DFT results

Within DFT-HSE06, Co substituting for Mo in 2H-MoTe₂ (remark: this charge state isn't settled) is found to have a d_min(Co–Te), q = -3 of 2.57 Å and a Δr(Co) from the lattice site, q = -3 of 0.13 Å.